{"compound": "cubic MgVO2", "space_group": "Fd-3m", "method": "r2SCAN", "average volume per atom [Å3/atom]": 9.6}
{"compound": "KAu3GeS4", "space_group": "P212121", "method": "r2SCAN", "ΔHf [eV atom⁻¹]": -0.50}